With DD-PBE0 on HSE06 geometries, we obtain for a substitutional boron atom complexed with a substitutional indium atom in diamond cubic Si (space group Fd-3m) (charge -1, spin 1/2, about C3v symmetry, nucleus: Si with 4 Si at 2.36 Å, 6.33 Å from the atom with the most spin, mean of 3 alike) a spin density integrated over the atom's Voronoi cell of 0.009 electrons.